{"compound": "monoclinic ordered In0.5Al0.5N", "space_group": "Cm, #8", "method": "PBE", "average electron effective mass [mₑ]": 0.16}